Computed values

Nb2Ni3Ge (space group No. 194), element: Ge; DFT-r2SCAN; mean screening shift of Ge 3d5/2 -0.29 eV